First-principles data

K3IrF8 (space group I4/mmm) / hybrid DFT (HSE06) / calculated band gap: 4.6 eV
K2O21S6Sn (space group P-3) / DFT (r2SCAN) / m* of holes parallel to the (001) plane: 46 m0
Al2FeIr2MnTi2 (space group P-4m2) / DFT (r2SCAN) / dNN(Ti–Fe): 2.58 Å / dNN(Ti–Ir): 2.58 Å / dNN(Fe–Al): 2.60 Å / dNN(Ir–Al): 2.60 Å / dNN(Mn–Al): 2.65 Å
Al6Dy2PtSi4 (space group R-3m) / DFT (r2SCAN) / ΔHf: -0.6 eV/atom
Sr2NiFeO6 (space group Fm-3m) / r²SCAN+U / real permittivity ε′ at 633 nm: 1.9 / imaginary permittivity ε″ at 633 nm: 4.0
Sr2LuBiO6 (space group P21/c) / DFT (r2SCAN) / calculated direct band gap: 2.71 eV / bandgap calculated with spin–orbit coupling (SOC): 2.37 eV
La3Mg5 (space group Im-3m) / DFT (r2SCAN) / color coordinate L*: 81 / a* coordinate in CIELAB color space: -4 / CIELAB b* (+ yellow, − blue): -1 / C*: 4
CrFeRuGe (space group F-43m) / DFT (r2SCAN) / magnetization M: 0.0 μB per atom
BaF8HfIn2 (space group P2/m) / hybrid DFT (HSE06) / calculated direct band gap: 3.12 eV / bandgap calculated with spin–orbit coupling (SOC): 3.03 eV / calculated lowest direct energy gap with spin–orbit effects: 3.11 eV
HfRh4Y3 (space group P4/mmm) / DFT (r2SCAN) / real permittivity ε′ at 633 nm: -3.8 / imaginary permittivity ε″ at 633 nm: 9.7
Ag2Ca5Ge (space group I4/mcm) / DFT (r2SCAN) / spectral reflectance R(λ) at 450 nm: 48 % / spectral reflectance R(λ) at 550 nm: 58 % / spectral reflectance R(λ) at 633 nm: 59 % / spectral reflectance R(λ) at 650 nm: 60 %
RbMnCl3·2H2O (space group P-1) / r²SCAN+U / convex hull distance ΔE_hull: 0.0 meV per atom / D_calc: 2.62 g/cc; vs measured: density = 2.6 g/cm³ (β, 293 K, flotation)
Zr2Rh5Si (space group Pbam) / DFT (r2SCAN) / n(Zr 4d) per atom summed over filled states: 2.9 / centre of gravity of the occupied Zr 4d states with respect to the Fermi energy: -3.30 eV / n(Rh 4d) per atom summed over filled states: 8.3 / centre of gravity of the occupied Rh 4d states with respect to the Fermi energy: -2.81 eV / n(Si 3p) per atom summed over filled states: 2.8 / centre of gravity of the occupied Si 3p states with respect to the Fermi energy: -4.23 eV
AuBrFr2 (space group R-3m) / r²SCAN+rVV10 / density-of-states mass of conduction electrons: 0.37 m0 / effective DOS Nc (T = 300 K): 5.7e+18 per cm³ / energy separation to the next conduction band: 2.24 eV / mh: 2.9 m0 / m*_DOS,h: 7.9 m0 / valence band effective density of states Nv at 300 K: 5.5e+20 per cm³
Ge4MnRh3Sr2 (space group P-4m2) / DFT (r2SCAN) / magnetic moment on the manganese atom: 3.61 μB
K2Pt(CN)6 (space group P-31m) / DFT (r2SCAN) / mean Bader charge on potassium atoms: 0.90 e / mean Bader charge on platinum atoms: 1.07 e / mean Bader charge on carbon atoms: 0.91 e / mean Bader charge on nitrogen atoms: -1.39 e
PdS8Ti4 (space group R-3m) / DFT (r2SCAN) / ΔHf: -1.3 eV/atom
C2InO6Rb (space group R-3) / DFT (r2SCAN) / effective mass of electrons in the (001) plane: 0.63 m0 / electron m* (∥ c): 13 m0
Cl6HgNp2 (space group C2/m) / r²SCAN+rVV10 / calculated band gap: 1.9 eV
C7H8BrNO2 (space group P21/c) / r²SCAN+rVV10 / volume per atom: 10 Å3/atom
O6Rb2UZr (space group Fm-3m) / DFT (r2SCAN) / energy separation between the two highest valence bands: 0.00 eV
Br2F2Os (space group Cmmm) / r²SCAN+rVV10 / density-of-states mass of conduction electrons: 4.6 m0 / effective DOS Nc (T = 300 K): 2.5e+20 per cm³ / spacing of the two lowest conduction bands in the spin channel of the CBM: 0.13 eV / mh: 1.3 m0 / m*_DOS,h: 2.2 m0 / valence band effective density of states Nv at 300 K: 8.1e+19 per cm³
C12H20N10O6Zn (space group P-1) / r²SCAN+rVV10 shifted to the HSE06 gap / refractive index n at 9° from [100] (λ = 589 nm): 1.49 / 589 nm refractive index along an indicatrix axis inclined at 47° to b: 1.80 / principal refractive index at 589 nm (axis inclined 42° to c): 1.94
BaGePdSi2 (space group I4mm) / DFT (r2SCAN) / n(Ba 5p) per atom summed over filled states: 5.9 / centre of gravity of the occupied Ba 5p states with respect to the Fermi energy: -13.32 eV / n(Pd 4d) per atom summed over filled states: 9.3 / centre of gravity of the occupied Pd 4d states with respect to the Fermi energy: -3.89 eV / n(Ge 4s) per atom summed over filled states: 1.5 / centre of gravity of the occupied Ge 4s states with respect to the Fermi energy: -8.39 eV